formula, space group, functional, remark, mixing enthalpy with respect to C2/c Tl₂CS₃ and C2/c Tl₂CSe₃ [meV per atom]
Tl₄C₂Se₅S, "P1, triclinic", revPBE0, doubtful: it includes the strain energy of another functional's geometry, -2.235